Calculated properties

DFT-r2SCAN run on Na2TaH6 [P-62m] finished: magnetization M = 0.00 μB/atom
r²SCAN+rVV10 run on ErPbH [P4/nmm] (remark: 4f moments left out) finished: magnetization M = 0.00 μB/atom
DFT-r2SCAN run on LiTl2GaF6 [Fm-3m] finished: magnetization M = 0.00 μB/atom
DFT-r2SCAN run on RbOH [P21/m] finished: magnetization M = 0.00 μB/atom